Pd2AgCu3 [P4/mmm, no. 123] by PBEsol => average volume per atom 13.3 Å³ per atom
SrCaPt [F-43m, no. 216], neutral strontium on the calcium site, 48-atom cell, μi = μi(pure element) by mBEEF (remark: doubtful: it includes the strain energy of another functional's geometry) => defect formation enthalpy ΔHf 0.11 eV